Computed values

Crystal, Symmetry, System, Functional, Calculated band gap [eV]
hexagonal PBr3, "P63, No. 173", +0.5% (0001) biaxial strain, PBE0, 4.78
orthorhombic ordered In0.5Al0.5Sb, "Pmn21, No. 31", -, SCAN, 0.63